First-principles data

Li2SiTe3 in Imm2
functional: optB88-vdW
remark: doubtful: it includes the strain energy of another functional's geometry
E_form: -0.57 eV/atom

HfNbSeSTe2 in #156, (1,1) superlattice
functional: hybrid DFT (HSE06)
remark: doubtful: it includes the strain energy of another functional's geometry
E_form: -0.97 eV/atom